Simulation summary

RPBE//r2SCAN+rVV10 run on Si(110), with one H on each top Si atom, after replacing 9.6 H per nm² by F, removal of one surface atom as SiF2(g), 1.25 nm² cell (remark: not checked against measurements; an upper bound) finished: ΔE_removal at the most favorable site found, with any ligands drawn from the surface = 2.26 eV